First-principles data

Formula, Symmetry, Case, Functional, Distance between the Zr-N neighbours that the load stretches most (at 0% shear strain) [Å], Distance between the Zr-N neighbours that the load stretches most (at 1.4% shear strain) [Å], Distance between the Zr-N neighbours that the load stretches most (at 3.5% shear strain) [Å], Distance between the Zr-N neighbours that the load stretches most (at 7% shear strain) [Å], Distance between the Zr-N neighbours that the load stretches most (at 10.5% shear strain) [Å]
cubic zirconium nitride, "Fm-3m, no. 225", "shear plane (110), shear direction [1-10], constant isotropic confining pressure 8 GPa, all other stresses relaxed, stress and strain zeroed after pressurization", DFT (r2SCAN), 2.271, 2.288, 2.314, 2.361, 2.414